First-principles data

[GGA-PBEsol] α-cristobalite SiO2(101) with 4.9 single silanols per nm², band of the Si-O stretch of OH bonded to Si (the 3rd highest in wavenumber of 3 such; one mode per cell) at the reacting site after the step O-H* + Si(nPr)(OMe)3 → O-Si(OMe)3* + C3H8, 1.6 nm² cell (remark: not checked against measurements; the product may have lower forms; rough, from few k-points): in-plane IR intensity per cell (x + y) = 190 km/mol